- V2NiAu (P4/mmm), neutral Au vacancy, 32-atom cell, from the pure elements: PET-OMat-S (machine-learned potential) formation energy 2.48 eV
- LaTa2Ru3 (P4/mmm), neutral v_La center, 24 atoms per supercell, pure elements as reference: DFT-HSE06 (remark: doubtful: it includes the strain energy of another functional's geometry) formation energy 2.44 eV
- Ca3AuIn3Ge2 (P31m), neutral v_In center, 27 atoms per supercell, pure elements as reference: DFT-HSE06 (remark: doubtful: it includes the strain energy of another functional's geometry) formation energy 1.12 eV
- B1 potassium hydride, neutral H_i center, 32-atom supercell, K-rich conditions: DFT (LDA) (remark: doubtful: it includes the strain energy of another functional's geometry) formation energy 1.97 eV
- Cd2HgSeTe2 (C2), neutral v_Se center, 24 atoms per supercell, pure elements as reference: DFT (LDA) (remark: doubtful: it includes the strain energy of another functional's geometry) formation energy 1.93 eV
- NaBa3NbO6 (R-3c), neutral Ba_i center, 44 atoms per supercell, pure elements as reference: DFT-HSE06 (remark: doubtful: it includes the strain energy of another functional's geometry) formation energy 4.99 eV
- Nb2Ni3Si (P63/mmc), neutral v_Nb center, 36 atoms per supercell, pure elements as reference: DFT-r2SCAN formation energy 1.77 eV
- Zr6AlO (R-3), neutral v_Al center, 32 atoms per supercell, pure elements as reference: DFT-HSE06 (remark: doubtful: it includes the strain energy of another functional's geometry) formation energy 4.07 eV
- In2Al4P5As (P3m1), neutral v_P center (site 5 of 5), 48 atoms per supercell, pure elements as reference: DFT (LDA) (remark: doubtful: it includes the strain energy of another functional's geometry) formation energy 2.62 eV
- InAu2Bi (Pm), neutral Au_i center, 24 atoms per supercell, pure elements as reference: r2SCAN+rVV10 formation energy 0.76 eV
- CaAg2Si2 (I4/mmm), neutral v_Ca center, 25 atoms per supercell, pure elements as reference: MACE-MPA-0 (machine-learned potential) formation energy 3.25 eV
- Nb4Pt5Ge5 (P1), neutral v_Nb center, 28 atoms per supercell, pure elements as reference: DFT-PBEsol (remark: doubtful: it relaxed to a cell whose proportions differ from the given one's by over 8%) formation energy 3.47 eV
- Zr6RuTe2 (P31m), neutral Zr vacancy (13-fold site), 27-atom cell, from the pure elements: DFT-HSE06 (remark: doubtful: it includes the strain energy of another functional's geometry) formation energy 2.05 eV
- Pt6Ga8Si (R-3), neutral v_Ga center (11-fold site), 30 atoms per supercell, pure elements as reference: DFT-HSE06 (remark: doubtful: it includes the strain energy of another functional's geometry) formation energy 1.07 eV
- MgCd5S2Te4 (P1), neutral H_i center, 24 atoms per supercell, pure elements as reference: DFT-r2SCAN formation energy 1.81 eV
- NbFe2Pd (P4/mmm), neutral Nb_Pd center, 32 atoms per supercell, pure elements as reference: MACE-MPA-0 (machine-learned potential) formation energy 1.17 eV
- MnS2O6F2 (P-3), neutral S vacancy, 33-atom cell, from the pure elements: DFT-r2SCAN (remark: doubtful: it includes the strain energy of another functional's geometry) formation energy 10.08 eV
- Sn3Ge5Se5Te3 (Cm), neutral v_Se center (site 1 of 4), 32 atoms per supercell, pure elements as reference: r2SCAN+rVV10 formation energy 2.26 eV
- Ba2HgSb2 (Cmc21), neutral Hg_Ba center (7-fold site), 30 atoms per supercell, pure elements as reference: DFT-HSE06 (remark: doubtful: it includes the strain energy of another functional's geometry) formation energy 3.04 eV
- FeAlF6 (P-31c), neutral Al vacancy, 48-atom cell, from the pure elements: r2SCAN+rVV10 (remark: doubtful: it includes the strain energy of another functional's geometry) formation energy 15.96 eV
- Ga8TeSe6S (P3m1), neutral v_Ga center (site 6 of 8), 48 atoms per supercell, pure elements as reference: HSE06+D3(BJ) (remark: doubtful: it includes the strain energy of another functional's geometry) formation energy 1.79 eV
- FePd6Zn5 (C2/m), neutral He_i center, 24 atoms per supercell, pure elements as reference: BEEF-vdW (remark: doubtful: it includes the strain energy of another functional's geometry) formation energy 4.52 eV
- Ga7P6As (Cm), neutral P vacancy (site 6 of 6), 28-atom cell, from the pure elements: MS1 (remark: doubtful: it includes the strain energy of another functional's geometry) formation energy 3.54 eV
- Nb4GeC2Sb (P-6m2), neutral v_C center, 32 atoms per supercell, pure elements as reference: DFT-HSE06 (remark: doubtful: it includes the strain energy of another functional's geometry) formation energy 2.14 eV